DFT results

optB88-vdW predicts that S on the O site (SO) (next to 4 La) in La₂Mo₂O₇ [I4₁/amd, No. 141] (1 out of 28) has a near-Fermi-level density of states (DOS, window half-width ≈ 0.4 eV) of 0.329 states/eV per atom, a spin polarization near the Fermi level of 86.50 %, a total magnetization of the cell of 15.93 μ_B and a largest atomic spin magnetic moment of 1.671 μ_B.
WC gives TaNi₂Al₃ [P4/mmm, No. 123] a near-Fermi-level density of states (DOS, window half-width ≈ 0.2 eV) of 0.390 states/eV per atom.
r2SCAN meta-GGA gives Mg₂VO₄ [Fd3̄m, No. 227] a computed E_gap of 0.00 eV.
r2SCAN+D3(BJ)-ATM gives Te substituting for Br in Cs2LiIrBr6 [P-3m1] (1 in 18) a total magnetization of the cell of 1 μ_B and a largest atomic spin magnetic moment of 0.376 μ_B.